Computed values

DFT-r2SCAN gives Mg₂Ni₂Al (Immm) a density of states within about 0.2 eV of the Fermi level of 0.421 states/eV per atom.
DFT (LDA) predicts that Ba₂CuO₂Cl₂ (I4/mmm) has a density of states within about 0.2 eV of the Fermi level of 0.132 states/eV per atom.
DFT-r2SCAN gives AlCu₆ (C2/m) a density of states within about 0.2 eV of the Fermi level of 0.284 states/eV per atom.
DFT-HSE06 gives WNi4Al (F-43m) a density of states within about 0.2 eV of the Fermi level of 0.542 states/eV per atom and a spin polarisation near the Fermi level of 50.01 %.
DFT-r2SCAN gives Zr₂MoGe₂ (P4/mbm) (remark: doubtful: the k-mesh, or the interpolation on it, may be too coarse) a density of states within about 0.2 eV of the Fermi level of 0.244 states/eV per atom.
rev-vdW-DF2 predicts that TaW₂S₆ (Cm) (under uniaxial strain of +1.6% in the [010] direction) has a density of states within about 0.2 eV of the Fermi level of 0.316 states/eV per atom, an energy relative to the unstrained cell of 2.788 meV/atom and a uniaxial stress, positive in tension of 3.168 GPa.
DFT-PBEsol gives Sb₂B₃N₅ (I4̄m2) a density of states within about 0.2 eV of the Fermi level of 0.143 states/eV per atom.
r2SCAN+D3(BJ) gives Bi₃S₄ (R3̄m) (+1.6% biaxial (0001) strain at constant perpendicular cell length) a density of states within about 0.2 eV of the Fermi level of 0.329 states/eV per atom, an energy relative to the unstrained cell of 5.176 meV/atom and a mean in-plane stress, positive in tension of 2.002 GPa.
DFT-HSE06 gives Lu₄SiSe₃ (I4/mmm) (same cell size and shape as Y₄SiSe₃) a density of states within about 0.2 eV of the Fermi level of 0.277 states/eV per atom.
BEEF-vdW predicts that Ti₅VAlC₃ (R3m) (under uniaxial strain of +1% in the [0001] direction) has a density of states within about 0.2 eV of the Fermi level of 0.607 states/eV per atom, a spin polarisation near the Fermi level of 15.19 % and a largest spin moment on one atom of 0.395 μB.
DFT-r2SCAN gives hexagonal vanadium disilicide (under uniaxial strain of +2% in the [0001] direction) a density of states within about 0.2 eV of the Fermi level of 0.584 states/eV per atom, an energy relative to the unstrained cell of 6.834 meV/atom and a uniaxial stress, positive in tension of 8.348 GPa.
DFT-PBEsol predicts that MnPtFe₆ (P6̄m2) (remark: doubtful) has a density of states within about 0.2 eV of the Fermi level of 1.065 states/eV per atom, a spin polarisation near the Fermi level of 19.07 %, a shear modulus (Hill average) of 155.8 GPa, a Young's modulus (Hill average) of 381.3 GPa, an elastic constant C11 of 446.2 GPa and an elastic constant C12 of 153.6 GPa.
DFT (LDA) predicts that Hf₂VAl (P4/mmm) has a density of states within about 0.2 eV of the Fermi level of 1.241 states/eV per atom, a mean Fermi velocity of 2.557 10⁵ m/s, a spin polarisation near the Fermi level of -15.31 % and a largest spin moment on one atom of 0.338 μB.
DFT-r2SCAN predicts that Nb₃CoFe₂ (P4/mmm) has a density of states within about 0.2 eV of the Fermi level of 0.757 states/eV per atom, a spin polarisation near the Fermi level of 61.03 % and a largest spin moment on one atom of 1.826 μB.
DFT (LDA) predicts that V2Cr2Al5 (Immm) has a density of states within about 0.2 eV of the Fermi level of 1.054 states/eV per atom and a largest spin moment on one atom of 0.000 μB.
DFT-PBEsol predicts that Fe₃Au₂ (P4/mmm) has a density of states within about 0.2 eV of the Fermi level of 0.998 states/eV per atom, a spin polarisation near the Fermi level of -58.06 %, a shear modulus (Hill average) of 53.22 GPa, a Young's modulus (Hill average) of 145.1 GPa, an elastic constant C11 of 229.1 GPa and an elastic constant C12 of 137.2 GPa.
DFT-PBEsol gives In7Te (Fm-3m) (remark: doubtful: the k-mesh, or the interpolation on it, may be too coarse) a density of states within about 0.2 eV of the Fermi level of 0.379 states/eV per atom.
DFT-HSE06 gives LaCuO3 (R-3c) (+1% biaxial strain in the (0001) plane) a density of states within about 0.2 eV of the Fermi level of 0.164 states/eV per atom.
OFR2 predicts that Pb₂RuTaO₆ (P4/mmm) (+2% biaxial strain parallel to (110)) has a density of states within about 0.2 eV of the Fermi level of 0.245 states/eV per atom, a spin polarisation near the Fermi level of -72.13 % and a largest spin moment on one atom of 0.752 μB.
DFT-PBEsol gives NiWP₂ (P6₃/mmc) a density of states within about 0.2 eV of the Fermi level of 0.254 states/eV per atom, a shear modulus (Hill average) of 121.7 GPa, a Young's modulus (Hill average) of 307.6 GPa, an elastic constant C11 of 336.8 GPa, an elastic constant C12 of 145.9 GPa and an elastic constant C13 of 149.2 GPa.
optB88-vdW predicts that VTiCN (R3m) (same cell size and shape as VHfCN) has a density of states within about 0.2 eV of the Fermi level of 0.538 states/eV per atom and a mean Fermi velocity of 3.534 10⁵ m/s.
optPBE-vdW gives Pt₂MoTeSe₅ (Cm) a density of states within about 0.2 eV of the Fermi level of 0.226 states/eV per atom.
DFT (LDA) gives Sc₄GeTe₃ (Pm3̄m) (remark: doubtful) a density of states within about 0.2 eV of the Fermi level of 0.428 states/eV per atom.
SCAN gives TiNiCu₂ (F4̄3m) a density of states within about 0.2 eV of the Fermi level of 0.756 states/eV per atom and a mean Fermi velocity of 3.653 10⁵ m/s.
DFT-PBEsol gives W₂Ru₃Ni (Cm) (+1.2% biaxial strain parallel to (100)) a density of states within about 0.2 eV of the Fermi level of 1.080 states/eV per atom, an energy relative to the unstrained cell of 5.618 meV/atom and a mean in-plane stress, positive in tension of 5.322 GPa.
rev-vdW-DF2 predicts that PtTiMoS₆ (P3m1) (same cell size and shape as PtSnMoS₆) has a density of states within about 0.2 eV of the Fermi level of 0.271 states/eV per atom.
DFT-HSE06 predicts that Ga₃P₂As (Immm) (same cell size and shape as In₃P₂As) has a density of states within about 0.2 eV of the Fermi level of 0.481 states/eV per atom.
WC gives ZrPt₆Ag (P4/mmm) (+1.2% biaxial strain parallel to (001)) a density of states within about 0.2 eV of the Fermi level of 0.904 states/eV per atom.
DFT (LDA) predicts that B4N2PSb (Cm) (-3% biaxial strain in the (100) plane, other dimensions held) has a density of states within about 0.2 eV of the Fermi level of 0.110 states/eV per atom.
vdW-DF3-opt2 gives WZrSTe₃ (P3m1) (remark: doubtful) a density of states within about 0.2 eV of the Fermi level of 0.373 states/eV per atom.
SCAN+rVV10 predicts that Ca₂Ir₂Al (Immm) (under uniaxial strain of +0.75% in the [001] direction) has a density of states within about 0.2 eV of the Fermi level of 0.452 states/eV per atom.
DFT (LDA) gives Co₂GaGe (Fm3̄m) (+2.25% [111] uniaxial strain, lateral dimensions fixed) a density of states within about 0.2 eV of the Fermi level of 0.650 states/eV per atom, a mean Fermi velocity of 3.024 10⁵ m/s, a spin polarisation near the Fermi level of 0.58 % and a largest spin moment on one atom of 0.453 μB.